Calculated properties

HSE06 gives a (110)-oriented surface of tetragonal silver cadmium aluminum sulfide (AgCd2AlS4) (No. 121) (outermost layer S, subsurface 2 Cd, from the bulk band edges) an electron affinity of 4.24 eV. HSE06 gives tetragonal Sr2CuGaO3S (100) (No. 129) (outermost layer Sr2CuGaO3S, subsurface Sr2CuGaO3S, from the bulk band edges) an electron affinity of 1.92 eV. In the lab, Nb2O5 (phase not stated) shows an electron affinity of 4.25 eV (from conduction band minimum versus vacuum). HSE06 gives N-Nb2O5 (001) (outermost layer 3 O, subsurface O, 3 O and 4 Nb, from the bulk band edges) an electron affinity of 4.06 eV. HSE06 predicts that tetragonal Ag2CuPSe4 (110) (No. 82) (outermost layer Se, subsurface AgCu, from the bulk band edges) has an electron affinity of 5.18 eV.